Within HSE06 hybrid DFT, Ga₃AlCu₄Se₂Te₆ (space group P1) (remark: doubtful: it includes the strain energy of another functional's geometry) is found to have an energy relative to the composition-weighted average of Cu₂Ga₂SeTe₃ and Cu₂Al₂SeTe₃ in their Cm forms of 0.643 meV atom⁻¹.